- cubic MgTiPtPd [No. 216], neutral Pt-on-Mg antisite (Pt_Mg), 32-atom supercell, referenced to the pure elements: GGA-PBEsol formation energy 0.28 eV
- BaSrGeO4 [P21/m]: HSE formation energy -2.53 eV/atom
- orthorhombic Pd6Cu5Ge [No. 71], neutral Cu vacancy (V_Cu) (next to 8 Pd), calculated in a cell of 24 atoms: optPBE-vdW density of states within about 0.4 eV of the Fermi level 0.298 states/eV per atom
- orthorhombic HfTi2Ru2NiGa2Al [No. 38]: PET-OMat-S (machine-learned potential) formation energy -0.56 eV/atom
- rhombohedral Bi6O8S [No. 148]: GGA-PBEsol elastic constant C13 15.06 GPa, elastic constant C33 53.36 GPa, elastic constant C44 18.91 GPa, Poisson's ratio (Hill average) 0.200
- monoclinic PdAu2Sn2 [No. 15], neutral Au vacancy (V_Au), 30-atom supercell, referenced to the pure elements: PET-OMAD-S (machine-learned potential) formation energy 0.40 eV
- TaWMo5 [I4mm], Ti substituting for Mo (site 1 of 5), 1 in 25: r²SCAN lattice constant a 3.170 Å, lattice constant c 22.25 Å, mean distance from the doped site to its 8 nearest neighbours 2.766 Å, change in volume per atom 0.003 %
- Sr2RuZnO6 [C2/m], Al substituting for Zn, 1 in 4: GAM density of states within about 0.4 eV of the Fermi level 0.311 states/eV per atom, spin polarisation near the Fermi level 86.48 %, net spin moment of the cell 9.003 μB, largest spin moment on one atom 1.565 μB
- FeZn [P4/mmm], (101) surface, 10.5 Å film: HISS calculated band gap 0.00 eV
- orthorhombic Cs4Mg2SnSi [No. 38]: HSE volume 45.5 Å³/atom
- monoclinic CuC4N2H4Cl2 [No. 12]: rVV10 largest spin moment on one atom 0.541 μB
- tetragonal Ti2CrAg [No. 123]: DFT-LDA density of states within about 0.2 eV of the Fermi level 0.963 states/eV per atom, mean Fermi velocity 2.981 10⁵ m/s
- tetragonal SrRhGa3(100) surface [No. 107], d_slab = 10.8 Å: r²SCAN work function 3.63 eV
- hexagonal Sr2PdGa3(11-20) surface [No. 187], d_slab = 6.5 Å: HSE calculated band gap 0.00 eV
- Hf2TiPt2NiAl3 [Amm2]: PET-OMat-S (machine-learned potential) formation energy -0.87 eV/atom
- tetragonal Pt8Sb [No. 139]: HSE density of states within about 0.2 eV of the Fermi level 0.786 states/eV per atom
- CaCu9Cd2, slab model of the (100) surface, approximately 8 Å thick, with Zn on the outermost Cd sites: DFT-LDA (remark: doubtful) density of states within about 0.2 eV of the Fermi level 0.311 states/eV per atom
- cubic Ra2TlTaO6 [No. 225], Zn dopant on a Tl site (Zn_Tl), site fraction 1/4: GGA-PBEsol net spin moment of the cell 0.995 μB, largest spin moment on one atom 0.088 μB
- tetragonal MnFePtNi3(110) surface [No. 99], d_slab = 5.6 Å: HSEsol net magnetic moment 1.75 μB/atom
- Pd6Ge2Sb [P-62m], (10-10) surface, 18.5 Å film: HSE03 density of states within about 0.2 eV of the Fermi level 0.175 states/eV per atom
- MgHgS2, (010) film, about 9 Å thick (on the ordered crystal's own axes), with Zn for the outermost Hg: HISS+SOC calculated smallest direct gap 3.405 eV
- pyrochlore indium germanate, Cu dopant on a Ge site (Cu_Ge), site fraction 1/8: HSE calculated gap between filled and empty levels 1.339 eV, net spin moment of the cell 1 μB, largest spin moment on one atom 0.516 μB
- hexagonal UHg2(10-10) surface [No. 191], d_slab = 13.2 Å: PBEsol+SOC net magnetic moment 1.05 μB/atom
- MgAgBi [P4/nmm], (001) surface, 6.9 Å film: HSE calculated band gap 0.00 eV